{"compound": "In for Si in plane 3 (site 1, with 4 Si as neighbours) at a contact of amorphous Ti0.50Si0.50 on Si, sample 10", "method": "r²SCAN (VASP, relaxed)", "E_seg relative to the bulk [eV]": -0.289, "electron Schottky barrier shift Δφ_Bn [eV]": 0.348, "dopant-induced volume change [Å³]": 6.32}
{"compound": "As dopant occupying Si site 6 in the amorphous Ti0.50Si0.50 contact film on Si (wide sample 3, neighboring atoms: 7 Ti and 2 Si)", "method": "PET-MAD (a learned potential, unrelaxed)", "E_seg relative to the bulk [eV]": 0.0402}
{"compound": "Sb-for-Si substitution at plane 3, site 2 (4-fold coordinated by Si) in a-Ti0.62Si0.38-on-Si contact sample 2", "method": "r²SCAN (VASP, relaxed, force limit: 0.01)", "E_seg relative to the bulk [eV]": -0.542, "electron Schottky barrier shift Δφ_Bn [eV]": -0.293, "dopant-induced volume change [Å³]": 3.24}
{"compound": "substitutional B on Si site 2 (2 Ge and 2 Si neighbors) in layer 3 of the a-Ti0.33(Si,Ge)0.67/Si0.5Ge0.5 interface (sample 1)", "method": "HSE06 + spin-orbit coupling", "E_seg relative to the bulk [eV]": -0.0353, "electron Schottky barrier shift Δφ_Bn [eV]": 0.695}